When a surface Al atom (bonded to 6 Ru and 2 Al, and to Mo of the adsorbate; 0.3 Å below the adsorbate-free surface's top heavy atom) beside intact adsorbed MoCl5 on bare RuAl(110) (coverage 1.00 per nm²) is calculated with RPBE ΔSCF on r2SCAN+rVV10 geometries (remark: its lab check passed, but had no case like this; its calibration, in a metal, may not carry over; at best metastable, as a reacted form is lower), the Al 2p3/2 binding energy (referenced to the Fermi level, calibrated to one measured line) is 71.53 eV.